| Compound | Symmetry | Case | Theory | Remark | Surface formation energy [J m-2] |
|---|---|---|---|---|---|
| zinc tin nitride | Pca2<sub>1</sub> | (100) surface plane, 11.8 Å thick | PET-MAD-S 1.6 (machine-learned potential) | - | 1.4 |
| trigonal Te | P3221 | (0001) surface, 13.9 Å film | LAK | doubtful: it includes the strain energy of another functional's geometry | 0.5 |
| NiCoFe<sub>2</sub> | Cmcm | (001) surface plane, 8.2 Å thick | GGA-PBEsol | doubtful: it includes the strain energy of another functional's geometry | 2.4 |
| t-hafnium(IV) oxide | - | (100) surface plane, 5.3 Å thick | vdW-DF-cx | - | 2.2 |
| Pb4S3Se | R-3m | (11-20) surface, 10.7 Å film | SevenNet-l3i5 (machine-learned potential) | - | 0.4 |
| GaScY<sub>2</sub>N<sub>4</sub> | R3m | (11-20) surface plane, 8.2 Å thick | GGA-PBE | doubtful: it includes the strain energy of another functional's geometry | 1.9 |
| cadmium tin diarsenide | R-3m | (11-20) surface plane, 6.0 Å thick | rSCAN | doubtful: it includes the strain energy of another functional's geometry | 0.6 |
| GeSn<sub>2</sub>N<sub>4</sub> | P2<sub>1</sub>/m | (010) surface plane, 6.6 Å thick | r2SCAN+D3(BJ) | doubtful: it includes the strain energy of another functional's geometry | 1.9 |
| TlSbPBr | R3m | (11-20) surface plane, 7.9 Å thick | GGA-PBE | doubtful: it includes the strain energy of another functional's geometry | 0.0 |
| AlNO4 | P21 | (100) surface, 7.8 Å film | LDA | doubtful: it includes the strain energy of another functional's geometry | -0.5 |
| PbMg | C2/m | (100) surface plane, 21.9 Å thick | PET-OMAD-S (machine-learned potential) | - | 0.4 |
| MgCdSe2 | P3m1 | (11-20) surface, 8.6 Å film | GGA-PBEsol | - | 0.4 |
| AuCu3-type Sn<sub>3</sub>Y | Pm-3m | (111) surface plane, 5.4 Å thick | PET-OMAD-S (machine-learned potential) | - | 0.6 |
| AlGa<sub>2</sub>AsSb<sub>2</sub> | P3m1 | (11-20) surface plane, 6.4 Å thick | SCAN | doubtful: it includes the strain energy of another functional's geometry | 0.6 |
| Mo<sub>2</sub>Ta | Cmcm | (001) surface plane, 9.0 Å thick | EAM (force field) | - | 2.2 |
| hexagonal close-packed elemental ruthenium | - | (0001) surface plane, 4.3 Å thick | r2SCAN+rVV10 | - | 3.0 |